First-principles data

Mg₃S₂Se (P3̄m1), biaxially strained by +2% in the (112̄0) plane, cell otherwise fixed by HSE06@PBE => calculated smallest direct gap 3.721 eV